La2MgO4 (space group I4/mmm, tetragonal), (101)-oriented surface, O-terminated, with La beneath, from the bulk band edges | DFT-r2SCAN | electron affinity χ 1.8 eV
PtOF2 (space group Pca21, orthorhombic), F(O) | r2SCAN+rVV10 with HSE06 band edges | PL FWHM (300 K, hole capture, initial charge 0) 0.30 eV